Task: estimate the DFT (PBEsol) result for the (1 1 0) facet of OsCoSb4 [P2/m] (5.6 Å film).
Answer: density of states within about 0.2 eV of the Fermi level 0.369 states/eV per atom

Task: estimate the r2SCAN+SOC result for the (110) surface of RuPdZnPb [P4mm] (11.4 Å film).
Answer: density of states within about 0.2 eV of the Fermi level 0.533 states/eV per atom